Computed values

LDA run on AsBiSb₂Sc₄ (P2/m), -2.4% biaxial strain in the (001) plane finished: calculated band gap = 0.00 eV
HSE12+SOC run on BaCuSrZn (R3m), on the lattice of BaSrPtZn finished: calculated band gap = 0.00 eV